Computed values

cubic Al$_8$SbAs$_7$ (F$\bar{4}$3m, cubic), cadmium atom occupying an aluminum lattice site (Cd$_{\mathrm{Al}}$), ordered alloy, 16e site, 3 As + 1 Sb neighbours at a mean 2.49 Å, most favourable growth conditions, Δμ_Cd = 0 eV and Δμ_Al = -0.33 eV relative to the elements
functional: r2SCAN with HSE06 band edges
remark: not checked against measurements
formation energy E$_f$ of the defect with charge 0 for a Fermi level at the top of the valence band: 1.31 eV
formation energy E$_f$ of the defect with charge -1 for a Fermi level at the top of the valence band: 1.90 eV
formation energy for E$_F$ in the middle of the band gap: 1.07 eV

luzonite Ga$_3$AlAs$_4$ (P$\bar{4}$3m, cubic), copper interstitial (Cu$_{\mathrm{i}}$), ordered alloy, elemental reference states for all atomic chemical potentials
functional: DFT-HSE06
remark: a lower state may be missing; the guest may have taken a host atom's site; not checked against measurements
formation energy E$_f$ of the defect with charge -1 for a Fermi level at the top of the valence band: 3.66 eV

tetragonal GaAlSb$_2$ (gallium aluminum antimonide) (P$\bar{4}$m2, tetragonal), germanium atom occupying an antimony lattice site (Ge$_{\mathrm{Sb}}$), ordered alloy, at the chemical-potential limit that minimizes the defect formation energy, μ_Ge = 0 eV and μ_Sb = -0.41 eV referenced to the elements
functional: r2SCAN+rVV10 with HSE06 band edges
remark: not checked against measurements
formation energy E$_f$ of the defect with charge -1 for a Fermi level at the top of the valence band: 0.70 eV
formation energy for E$_F$ in the middle of the band gap: 0.15 eV

cubic Ga$_3$AlP$_4$ (gallium aluminum phosphide) (P$\bar{4}$3m, cubic), tantalum atom occupying an aluminum lattice site (Ta$_{\mathrm{Al}}$), ordered alloy, at the chemical-potential limit that minimizes the defect formation energy, μ_Ta = -1.85 eV and μ_Al = -1.29 eV referenced to the elements
functional: r2SCAN with HSE06 band edges
remark: the defect may not keep this charge in a larger cell; not checked against measurements
formation energy E$_f$ of the defect with charge -2 for a Fermi level at the top of the valence band: 7.71 eV